compound  system  theory  remark  Ir 4f7/2 binding energy (referenced to the Fermi level, calibrated to one measured line) [eV]  binding energy offset of the iridium 4f7/2 photoemission peak from the substrate's own peak [eV]
adsorbate-free Ir(111)  surface Ir atom (bonded to 9 Ir, and to F of the adsorbate; level with the adsorbate-free surface's top heavy atom; one of 2 alike) beside intact adsorbed TaF5, adsorption density 0.98 nm⁻²  PBEsol ΔSCF on r2SCAN+rVV10 geometries  its lab check passed, but had no case like this  60.62  -0.19